Computed values

formula & space group & case & functional & result \\
\hline
cubic Mg2Y6N & Fm-3m, cubic & - & PBEsol & Poisson's ratio (Voigt–Reuss–Hill average) 0.241; longitudinal sound speed in the polycrystalline material 4.772 km/s; polycrystalline shear wave velocity 2.787 km/s; θD from the mean sound velocity 311.4 K \\
In2Al2BP5 & Cm & +2.4% biaxial strain in the (010) plane & HSE06 & cell volume per atom 20.9 Å³ per atom \\